Crystal  Symmetry  System  Functional  Workfunction [eV]  expt.
orthorhombic PtSi  Pnma  (001) surface, 8.9 Å film  DFT (PBE)  4.70  PtSi (Pnma): work function 4.97 eV